Simulation summary

[PET-MAD-S 1.6 (machine-learned potential)] orthorhombic BeGeCTe [I2_12_12_1], +1.5% isotropic strain within the (010) plane: energy relative to the unstrained structure = 3.350 meV atom⁻¹, ⟨σ_∥⟩ (tension positive) = 2.071 GPa